Computed values

| Formula | Symmetry | Functional | Volume per atom [A^3/atom] |
|---|---|---|---|
| O40 Po1 Ta7 V7 W1 | Cm, monoclinic | r2SCANh | 16.2 |